First-principles data

At the r²SCAN+U level, Ti4FeMgO10 (Amm2, #38) shows a heat of formation of -3.06 eV/atom.

According to r2SCAN, AlPd2Y (P63/mmc, #194) has a heat of formation of -0.96 eV/atom.

At the r²SCAN+rVV10 level, Ti2AsTe2 (R-3m, #166) shows a heat of formation of -0.94 eV/atom.

According to r2SCAN, Ru2ZnO6 (P321, #150) has a heat of formation of -1.15 eV/atom.

At the r2SCAN level, Al16Rh7Sc6 (Fm-3m, #225) shows a heat of formation of -0.90 eV/atom.

According to r2SCAN, Co6Fe (C2/m, #12) has a heat of formation of -0.06 eV/atom.

At the rev-vdW-DF2 level, SiBrCl2 (P21/c) shows a heat of formation of -1.07 eV/atom.

At the r²SCAN+U level, CaVO2 (I41/amd) shows a heat of formation of -2.67 eV/atom.